First-principles data

| compound | case | method | result |
|---|---|---|---|
| Si(100)-(2×1):H surface (one H per dimer atom) after substitution of Br for H at 5.1 sites/nm² | recoil ejection of Br from the surface, kick along the outward normal to the Br atom, which has 1 Br-Si bond to the surface and is outermost, 1.18 nm² cell at 0 K, one trajectory after a recoil of 4.909 eV | r2SCAN molecular dynamics | magnetisation integrated within the Br's atomic spheres at t = 16.19 fs 0.00 μ_B; magnetisation integrated within the Br's atomic spheres at t = 33.79 fs 0.00 μ_B; magnetisation integrated within the Br's atomic spheres at t = 53.59 fs 0.00 μ_B; magnetisation integrated within the Br's atomic spheres at t = 79.99 fs 0.00 μ_B; magnetisation integrated within the Br's atomic spheres at t = 117.39 fs 0.46 μ_B |
| (111) surface of copper, initially bare, with 9.1 bromine atoms added per square nanometer | recoil ejection of Br from the surface, kick along the outward normal to the Br atom, which has 1 Br-Cu bond to the surface and is outermost, 0.66 nm² cell at 0 K, one trajectory after a recoil of 2.922 eV | r2SCAN molecular dynamics | magnetisation integrated within the Br's atomic spheres at t = 22.33 fs 0.00 μ_B; magnetisation integrated within the Br's atomic spheres at t = 42.46 fs 0.00 μ_B; magnetisation integrated within the Br's atomic spheres at t = 71.3 fs 0.00 μ_B; magnetisation integrated within the Br's atomic spheres at t = 106.13 fs 0.36 μ_B; magnetisation integrated within the Br's atomic spheres at t = 147.98 fs 0.40 μ_B |